With LAK on r2SCAN geometries, we obtain for a Zn atom (bonded to 4 O; 3.82 Å from the defect) at an O vacancy holding one H (charge +1; as H on metal; the missing O was bonded to 2 Ga and 2 Zn; nearest metals Zn at 1.9 Å, Ga at 1.9 Å, Zn at 2.4 Å, Ga at 2.4 Å and Zn at 3.4 Å) in a-Ga-Zn-O (cation ratio Ga:Zn = 2:1) (remark: such values missed their lab check; a learned potential made the glass) a C_Q(⁶⁷Zn) of 26.1 MHz. Calculations on Al on Ga's site next to P on N's site in wurtzite GaN in P63mc (net spin 1 μB at charge +1 and 0 μB at charge 0) with HISS + one-dimensional multiphonon theory with HSE06 coupling (remark: the pair isn't bound at some charges; from an extrapolated curve; near or past the s-wave limit, so it only shows fast capture; such values missed their lab check badly, and real capture can be far faster) yield a hole capture cross-section σ_p at room temperature via direct multiphonon emission, defect charge q = 0 before capture of 7.8e-14 cm². Calculations on a boron-on-oxygen substitution in ζ-Nb2O5 (8f Wyckoff site, 2 Nb neighbours, mean distance 1.94 Å) with r2SCAN (remark: a lower state may be missing) yield a number of unpaired electrons in the +5 charge state of 0.0, a number of unpaired electrons in the +4 charge state of 1 and a m_loc(B), q = +4, PAW-sphere projection of 0.00 μB. Calculations on one impact of a neutral 25 eV Cl atom on isolated graphene monolayer (θ = 0°, trajectory passing 1.10 Å from one outermost C and 1.11 Å from a second outermost C, substrate at 0 K, snapshot at the projectile's peak force) with r2SCAN+rVV10 on r2SCAN geometries (remark: not checked against measurements; one trajectory, not a mean) yield a P.E. w.r.t. the resting slab and a non-interacting projectile of 13.61 eV. With rev-vdW-DF2, we obtain for the decomposition of surface-bound SiH2Cl2 to surface-bound SiHCl2 and H on Si-terminated PtSi(011) (b < a < c) bearing an F precoverage of 5.1 per nm² (lateral cell area: 1.58 nm²) (remark: this method missed its lab check on clean surfaces' barriers; it binds differently on the clean surface) a change in transition-state energy from the clean surface, with both energies relative to the gas of 0.17 eV. Calculations on Ir interstitial in a-Nb2O5 (charge state +1, E_F at midgap, averaged over the lowest-energy site of each cell) with HSE06 on r2SCAN geometries (remark: not checked against measurements; a learned potential made the glass; the glass settled further in some cells) yield a solution energy relative to a free Ir atom of -5.18 eV. Calculations on a slab model of the monoclinic HfO2 (001) surface (P21/c, free-standing, 6 cation layers) (2 × 1 lateral supercell, no passivation, Mg_Hf ×1 and V_O ×1 per 53 Å² cell, dopants in the outermost cation plane) with r2SCAN+rVV10 (remark: not checked against measurements) yield an average effective coordination number of Mg of 3.9, an average length of the bonds formed by magnesium of 2.042 angstrom, a ⟨q_Bader⟩ of Mg of 1.69 e, a shortest Mg–V_O distance of 3.11 angstrom and a mean bond-vector change far from the dopant atoms of 0.01 angstrom. With PBEsol on r2SCAN geometries, we obtain for vacancy-assisted manganese migration in nickel silicide (Ni3Si) in Pm-3m, No. 221 (Ni-site substitutional–vacancy pair, vacancy also on the Ni site) (remark: not checked against measurements) a vacancy–solute binding energy, positive for attraction of 0.03 eV. With harmonic transition-state theory on r2SCAN+rVV10//rev-vdW-DF2, we obtain for the reaction Co(tmeda)Cl* → Co(tmeda)* + Cl* on Co/Si-terminated CoSi2(110) (tmeda: tetramethylethylenediamine) (remark: the same calculation in rev-vdW-DF2 missed its lab check on barriers; only an estimate, as no saddle converged) a log10 of the forward rate constant in s⁻¹ at 200 °C of 13.0, a log10 of the forward rate constant in s⁻¹ at 300 °C of 13.1, a log10 of the forward rate constant in s⁻¹ at 400 °C of 13.1 and a 300 °C reverse rate constant per site at unit coverages, log10(k/s⁻¹) of 6.9. Calculations on the aqueous species Mg(C2H5O7P2)(H2O)4⁻ (octahedral, singlet, ligand bound by 2 phosphoryl O, protonated at alcohol O and phosphoryl O; ligand, in any protonation state: 1-hydroxyethane-1,1-diphosphonate) with ωB97M-V/SMD//B3LYP-D4 with 12 explicit outer waters yield a total IAO charge on the outer water molecules of -0.25 e. Calculations on Zn2SnO4 (P4122) with Ta replacing 12.5% of the Zn atoms, i.e. 3.1×10²¹ Ta atoms per cm³ (charge-neutral periodic doping, site bonded to 6 oxygen atoms, cell fixed to the undoped r2SCAN lattice, dopant site symmetry 1, no spin-orbit interaction) with LAK on r2SCAN geometries (remark: not checked against measurements; its carriers are neither clearly free nor bound) yield a centroid of the lowest majority-spin Ta d-derived conduction-band level above the VBM of 3.17 eV, a bottom of the lowest-lying majority-spin tantalum d band in the conduction band above the valence-band edge of 3.04 eV, an E_top − E_VBM of the lowest majority-spin Ta d resonance in the conduction band of 3.29 eV, an occupancy f of the lowest Ta-d level in the CB (majority spin) of 98 % and a Ta contribution to the lowest Ta d level in the conduction band, majority-spin channel of 71 %. Calculations on the reaction Ni(dmap)2* → Ni(dmap)* + dmap* on Al/Ni-terminated NiAl(110) precovered with 11.0 H per nm² (1.64 nm² cell, dmap: 1-dimethylamino-2-propoxide) with harmonic transition-state theory on RPBE//rev-vdW-DF2 (remark: the barrier may be far too high, as the path may not begin at the reactant's lowest pose; the saddle has no imaginary mode on a rigid slab; the surface itself rearranges; a lower path may have been missed; DFT didn't follow the whole path; may be too fast, as any rise to the separated fragments isn't counted) yield a log10 of the forward rate constant in s⁻¹ at 200 °C of 5.3, a log10 of the forward rate constant in s⁻¹ at 300 °C of 6.5 and a log10 of the forward rate constant in s⁻¹ at 400 °C of 7.5. With rev-vdW-DF2, we obtain for the dissociation of adsorbed Si2H6 into adsorbed SiH3SiH2 and H on Cl-precovered Rh(211) (5.6 Cl atoms per nm²) (lateral cell area: 1.07 nm²) (remark: the saddle has no imaginary mode on a rigid slab; the saddle is mainly another motion than the bond's breaking) a d(Si–H) at the transition state for the bond being cleaved of 1.51 angstrom, a Bader charge on the adsorbate in the transition state (net) of 0.03 e and a ZPE difference between transition state and initial state of 0.00 eV. Calculations on an In atom (bonded to 6 O; 3.80 Å from the defect) at an O vacancy holding one H (charge -1; as H on metal; the missing O was bonded to 3 In and 1 Zn; nearest metals Zn at 1.7 Å, In at 1.9 Å, In at 2.7 Å, Zn at 3.1 Å and In at 3.2 Å) in amorphous InGaZnO_x (In/Ga/Zn molar ratio 5/1/6) with r2SCAN (remark: such values missed their lab check, which had only other elements; a learned potential made the glass; metals trap two of the electrons, and in HSE06 such forms are almost never as stable as charge +1) yield a QCC C_Q for In-115 of 209 MHz and an EFG asymmetry parameter η of 0.50. With HSE06 ΔSCF on r2SCAN geometries, we obtain for an arsenic-on-gallium antisite defect next to a copper-on-gallium substitution in zinc blende GaAs (charge 0, atom: As with 4 As at 2.49 to 2.50 Å, part of the defect) (remark: such values missed their lab check; one k-point can split like atoms by about 0.3 eV) a change in arsenic 3d binding energy from its perfect-crystal value of 1.84 eV. With r2SCAN, we obtain for an O atom (bonded to 4 Zn; 3.04 Å from the defect) at interstitial H (charge -1; as a hydroxyl; nearest metals Zn at 2.5 Å, Zn at 2.6 Å, Zn at 2.7 Å, Zn at 2.8 Å and Zn at 2.9 Å) in amorphous In-Zn oxide (In:Zn = 1:2) (remark: such values missed their lab check; a learned potential made the glass; it may ionize in a larger cell; metals trap two of the electrons, and in HSE06 such forms are almost never as stable as charge +1; includes a lasting rearrangement of the glass) a C_Q (e²qQ/h) of ¹⁷O of 2.90 MHz and an EFG asymmetry parameter η of 0.59.